r2SCAN run on Zr₃Ge₂ (P4/mbm), Hf(Zr) center (6-fold site), 16.7% Hf finished: DOS within ~0.4 eV of EF = 0.672 states/eV per atom
r2SCAN run on ordered W₀.₅Mo₀.₅Pt (P4/mmm), neutral v(Pt) center, 32-atom cell (remark: doubtful: the average over energy may be far from the value at the Fermi level itself, and can even change the other way) finished: DOS within ~0.4 eV of EF = 0.698 states/eV per atom
PBEsol run on Ru₂YGeP (I4mm), Ni(Ru) center, 1 in 10 finished: DOS within ~0.4 eV of EF = 0.420 states/eV per atom
r²SCAN+SOC run on Hf2InN (R3m), (11-20) surface, 8.0 Å film finished: electron work function = 3.5 eV
PBEsol run on SrHOI (P63mc) finished: Debye temperature ΘD from the average sound velocity = 209.2 K
HSE06 run on Ca4Mg (P-421c), (001) surface, 7.7 Å film finished: calculated band gap = 0.0 eV
HSE06 run on Cu₂NiCo (R3m), (112̄0) face, 6.2 Å film finished: magnetic moment = 0.7 μB/atom
HSE06 run on Mo₃Ta₄ (R3m), (112̄0) face, 4.5 Å film finished: calculated band gap = 0.0 eV
r2SCAN run on InZn₂AgSr (C2), Li(Ag) center, 1 in 5 finished: DOS within ~0.4 eV of EF = 0.469 states/eV per atom
r2SCAN run on Sn₃Pd₂Ca₃ (C2/m) finished: bulk modulus B0 = 51 GPa
rev-vdW-DF2 run on TaW3Se5Te3 (P3m1), neutral Se vacancy (site 2 of 5), 48-atom cell, from the pure elements (remark: doubtful: it includes the strain energy of another functional's geometry) finished: formation energy = 3.6 eV
r²SCAN+D3(BJ) run on Ba3GaO5 (I4/mcm) finished: DOS within ~0.4 eV of EF = 1.020 states/eV per atom
N12 run on GeP, Si(P) center in a sheet, 1 in 24 (remark: doubtful: a missing or small moment may come from starting with too little spin, or none) finished: electron work function = 5.2 eV
HSE06 run on Zn₂TlCsSb₂ (P3̄m1), (112̄0) face, 6.8 Å film finished: surface energy γ = 0.3 J/m²
optB88-vdW run on Cu₃Ti₄O₁₂ (Im3̄), neutral Oᵢ center, 38-atom cell, from the pure elements (remark: doubtful: it includes the strain energy of another functional's geometry) finished: formation energy = 1.6 eV
HSE06 run on Cu2HfS3 (P21/m), (010) surface, 5.5 Å film finished: valence band maximum below the vacuum level = 5.7 eV